Computed values

At the r2SCAN meta-GGA level, the (11-21) surface of TbCdSn (P63/mmc) shows a specific surface energy of 1.03 J/m2. According to r2SCAN meta-GGA, tetragonal Be2SnSiSb4 (110) (I-4) (remark: may be polar) has a specific surface energy of 0.73 J/m2. At the r2SCAN+U level, orthorhombic LiNiVO4 (121) (Imma) shows a specific surface energy of 1.01 J/m2. At the r2SCAN meta-GGA level, the (111) surface of Ti2Pt (Fd-3m) shows a specific surface energy of 2.10 J/m2. According to r2SCAN meta-GGA, tetragonal YNi2B2C (110) (I4/mmm) (no spin) has a specific surface energy of 1.90 J/m2. At the r2SCAN+rVV10 level, monoclinic HgZn2Se3 (101) (Cc) shows a specific surface energy of 0.46 J/m2. According to r2SCAN meta-GGA, monoclinic MgZrNb2O8 (11-1) (P2) has a specific surface energy of 1.08 J/m2. According to r2SCAN meta-GGA, the (10-10) surface of HfNbInC (P-6m2) has a specific surface energy of 1.85 J/m2. At the r2SCAN meta-GGA level, hexagonal ScPdSn (11-22) (P-62c) shows a specific surface energy of 1.10 J/m2. According to r2SCAN+rVV10, orthorhombic LaGeBi (151) (Cmcm) has a specific surface energy of 0.91 J/m2. At the r2SCAN+rVV10 level, rhombohedral CdIn3Sb3Te (10-11) (R3m) shows a specific surface energy of 0.55 J/m2. According to r2SCAN+rVV10, triclinic Ba10Bi7Nb3O30 (001) (P-1) has a specific surface energy of 0.80 J/m2. At the r2SCAN meta-GGA level, the (121) surface of La3Mg4Si4 (Immm) shows a specific surface energy of 0.72 J/m2. At the r2SCAN meta-GGA level, V-phase Sc2AlSi2 (310) shows a specific surface energy of 1.34 J/m2. At the r2SCAN meta-GGA level, tetragonal Y2Hf2O5Se2 (001) (I4/mmm) shows a specific surface energy of 0.26 J/m2. At the r2SCAN+rVV10 level, orthorhombic Hf2ZrN4 (201) (Pnma) shows a specific surface energy of 1.83 J/m2. According to r2SCAN meta-GGA, hexagonal close-packed Os (10-10) has a specific surface energy of 3.70 J/m2. According to r2SCAN+rVV10, orthorhombic Ag2S (130) (Cmcm) has a specific surface energy of 0.65 J/m2. At the r2SCAN meta-GGA level, orthorhombic Zr3TlO (131) (Cmcm) shows a specific surface energy of 1.52 J/m2. At the r2SCAN meta-GGA level, orthorhombic Sc5AsS4 (010) (Immm) shows a specific surface energy of 0.65 J/m2. At the r2SCAN meta-GGA level, orthorhombic LuZr2N3 (105) (Immm) shows a specific surface energy of 1.93 J/m2. According to DFT (PBEsol), the (210) surface of V3Fe (Pm-3n) (no spin) has a specific surface energy of 3.29 J/m2. According to r2SCAN meta-GGA, orthorhombic Y3PdO (001) (Cmcm) has a specific surface energy of 1.04 J/m2. At the r2SCAN+U level, cubic MgCo2O4 (211) (Fd-3m) (no spin) (remark: may be polar) shows a specific surface energy of 2.55 J/m2.